Computed values

* orthorhombic MoW2Al6 in C222, at 6 GPa: r2SCAN+rVV10 mean density of states in a window of roughly ±0.2 eV centred on E_F 0.639 states/eV per atom
* orthorhombic Nb2WCo4Ag in Pmmm, +1.5% uniaxial strain along [100]: OFR2 mean density of states in a window of roughly ±0.2 eV centred on E_F 0.894 states/eV per atom